DFT results

formula, space group, system, functional, remark, result, experimental value
LiAgSiS3, #20, -, r2SCAN meta-GGA, -, shear modulus of elasticity 17 GPa; Young's modulus E 45 GPa, -
TeSe3O, #1, -, a search for surface states (r2SCAN+rVV10), a learned potential puts a cut that couldn't be used 0.14 J/m² lower, calculated in-gap extent of unoccupied surface states below the bulk CBM 0.22 eV; calculated energy by which filled surface states extend into the bandgap 0.36 eV; calculated total extent of surface states into the band gap 0.58 eV, -
Cr2Be3Si, #212, (2 1 1) surface plane, r2SCAN meta-GGA, -, surface energy per unit area 2.29 J/m², -
BaAc9Ge2Se8, #129, -, r2SCAN meta-GGA, -, shear modulus of elasticity 33 GPa; Young's modulus E 84 GPa, -
LiPt3, #221, -, r2SCAN meta-GGA, -, formation enthalpy -0.46 eV/atom, -
Lu2Re3Al, #194, -, r2SCAN meta-GGA, -, V/N 17.9 Å^3/atom, -
SrCaOBrCl, C2/m, -, r2SCAN meta-GGA, -, V/N 24.5 Å^3/atom, -
Y2Hf5O13, #1, -, r2SCAN meta-GGA, -, magnetization M 0.00 μB/atom, -
Na2Si2O5, #108, -, HSE06 hybrid DFT, -, "calculated smallest direct band-gap energy Eg,dir 5.59 eV", -
Na3LuF6, #206, -, r2SCAN meta-GGA, -, K0 43 GPa, -
Lu4Pd3, #139, -, r2SCAN meta-GGA, -, formation enthalpy -0.78 eV/atom, -
AgScBr4, #65, (1 1 0) surface plane, r2SCAN meta-GGA, -, surface energy per unit area 0.09 J/m², -
Ga2Ti3O8, #164, -, r2SCAN meta-GGA, -, density ρ 3.98 g/cm3; cohesive energy 5.96 eV/atom, -
BaSnN2, #166, (11-23) surface plane, r2SCAN meta-GGA, -, surface energy per unit area 0.27 J/m², -
TaPt5, Cmmm, (010) surface, r2SCAN meta-GGA, -, surface energy per unit area 1.68 J/m², -
SrMgSbBr, #166, -, r2SCAN+rVV10, -, K0 28 GPa, -
MnIrSi2, #225, compare: mixture, LDA against the same mixture relaxed again, -, LDA energy relative to the mixture of competing phases 9 meV/atom, -
LiBeP, #129, -, r2SCAN+rVV10, -, formation enthalpy -0.66 eV/atom, -
K(HNO3)2(NO3), #1, -, r2SCAN+rVV10, -, K0 13 GPa, -
ThZrBi, C2/m, -, r2SCAN+rVV10, -, shear modulus of elasticity 35 GPa; Young's modulus E 93 GPa, -
Na2FeO4, #227, -, r2SCAN+U, -, shear modulus of elasticity 32 GPa; Young's modulus E 82 GPa, -
diopside (CaMgSi2O6), #15, -, r2SCAN meta-GGA, -, shear modulus of elasticity 74 GPa; Young's modulus E 182 GPa, "shear modulus 67 GPa (clinopyroxene, 298 K), Young's modulus 170 GPa (diopside, sintered bioceramic)"
orthorhombic ZnSiN2, Pna21, -, HSE06 hybrid DFT, -, calculated energy gap 4.85 eV, -
Cs2MgTe2, #72, -, HSE06 hybrid DFT, -, calculated energy gap 3.12 eV, -
CsTi3InBi4, P6/mmm, -, r2SCAN+rVV10, -, calculated energy gap 0.00 eV, -
Fe3PtN, Pm-3m, -, r2SCAN meta-GGA, -, magnetization M 1.75 μB/atom, saturation moment per atom 1.55 μB
Na2Ba7Si2S7, #11, -, r2SCANh, -, calculated energy gap 2.12 eV, -
Cu2SiS3, #36, -, r2SCAN+rVV10, -, K0 92 GPa, -
B1 LiBr, -, (1 1 0) surface plane, r2SCAN+rVV10, -, surface energy per unit area 0.34 J/m², -
Zr13Nb3N16, #187, -, r2SCAN meta-GGA, -, shear modulus of elasticity 162 GPa; Young's modulus E 405 GPa, -
Ni6Pt10B, I4/mmm, -, r2SCAN meta-GGA, -, calculated energy gap 0.00 eV, -
MgZnSi2O6, #146, -, r2SCAN meta-GGA, -, density ρ 4.79 g/cm3; energy relative to the most stable decomposition products 223 meV/atom; cohesive energy 5.51 eV/atom, -